{"compound": "Hf2ZrTiN4", "space_group": "P4/mmm", "system": "C substituting for N (next to 4 Hf and 2 Zr), 1 in 16", "method": "r2SCAN+rVV10", "density of states within about 0.4 eV of the Fermi level [states/eV per atom]": 0.370}
{"compound": "Co4SiGe", "space_group": "Pmn21", "method": "LDA", "density of states within about 0.4 eV of the Fermi level [states/eV per atom]": 1.103, "spin polarisation near the Fermi level [%]": -6.06, "largest spin moment on one atom [μB]": 0.259}
{"compound": "Ti2Pd3", "space_group": "C2/m", "system": "Mg_Pd defect (next to 7 Pd and 5 Ti), substitution level 1/18", "method": "r2SCAN", "density of states within about 0.4 eV of the Fermi level [states/eV per atom]": 0.832}
{"compound": "Al4P3N", "space_group": "Pm-3m", "method": "PBEsol", "density of states within about 0.4 eV of the Fermi level [states/eV per atom]": 0.259, "shear modulus (Hill average) [GPa]": 72.62, "Young's modulus (Hill average) [GPa]": 182.3, "highest zone-centre vibration of the computed cell [cm⁻¹]": 412.6, "Poisson's ratio (Hill average)": 0.255, "longitudinal speed of sound in a polycrystal [km/s]": 8.406}
{"compound": "Ti5V3Al2N6", "space_group": "P3m1", "system": "Mn_V defect (site 1 of 3), dopant: Mn, 16.7%", "method": "TASK", "remark": "doubtful: the cells may be in different spin or electronic states, so their differences needn't come from the stated change", "density of states within about 0.4 eV of the Fermi level [states/eV per atom]": 0.430}
{"compound": "HfZr2TiSi8", "space_group": "Amm2", "method": "r2SCAN+SOC", "density of states within about 0.4 eV of the Fermi level [states/eV per atom]": 0.253}
{"compound": "V3Mo2Ru", "space_group": "P4/mmm", "method": "optB88-vdW", "density of states within about 0.4 eV of the Fermi level [states/eV per atom]": 0.723}
{"compound": "MgIn2P2", "space_group": "P6_3/mmc", "system": "As_P defect, substitution level 1/16", "method": "PBEsol", "density of states within about 0.4 eV of the Fermi level [states/eV per atom]": 0.089}